First-principles data

We ran ωB97M-V//ωB97X-D3(BJ) on gaseous NHBr (name: bromohydridonitrogen) and found that its bromine 4p content of the orbital containing the added electron in the fragmented negative ion is 94 %, its nitrogen 2p content of the orbital containing the added electron in the fragmented negative ion is 5 % and its spatial extent (rms radius) of the excess-electron orbital in the fragmented anion is 1.5 Å. When gaseous CHFBr2 (name: dibromofluoromethane) is calculated with ωB97M-V//ωB97X-D3(BJ), the bromine 4p content of the orbital containing the added electron in the fragmented negative ion is 91 %, the carbon 2p content of the orbital containing the added electron in the fragmented negative ion is 6 % and the spatial extent (rms radius) of the excess-electron orbital in the fragmented anion is 1.8 Å.